Simulation summary

crystal & symmetry & functional & result \\
\hline
SbScTi & I4/mmm & r2SCAN & avg. spin mag. moment per Ti (own + induced) 1.52 μ_B \\
Al$_4$Au$_2$GeLa & P4/nmm & r2SCAN & rigidity modulus 56.8 GPa; Young modulus 145 GPa; Poisson's ratio ν 0.27; density 7.59 g/cm^3; K 105 GPa; A$_U$ 0.24 \\
CuNi$_2$Ti$_3$ & Cmmm & r2SCAN & ρλ figure of merit along the worst transport axis 15.0 ×10⁻¹⁶ Ω m² \\
CaMoNiP$_2$ & I-4m2 & r2SCAN & electric field gradient V$_{zz}$ at P -3.60 ×10²¹ V/m²; EFG asymmetry parameter η at the P site 0.88 \\
AgCu$_4$La$_2$Sn$_3$ & P-4m2 & r2SCAN & calculated band-gap energy 0.00 eV \\
SbP2O7 & Pna21 & r2SCAN with spin–orbit coupling & r²SCAN energy gap with spin-orbit interaction 3.07 eV \\
MoN$_6$Ti$_5$ & C2/m & r2SCAN & single-crystal elastic constant C46 46.9 GPa \\
Mg$_2$Sc$_4$Zr & Cmmm & r2SCAN & maximum sphere-projected spin moment 0.48 μ_B \\